Calculated properties

When the (001) surface of orthorhombic AgInSnSe₂S₂ (Imma) is calculated with r2SCAN+rVV10, the IP is 5.6 eV.
We ran DFT-r2SCAN on the (001) surface of monoclinic tin iridium iodide SnIrI₅ (P2₁) and found that its IP is 6.3 eV.